Computed values

According to PBE, HfZrN₂ (space group P6̄m2) (ε_biax = +1.5% in the (0001) plane) has a volume per atom of 12 Å³/atom.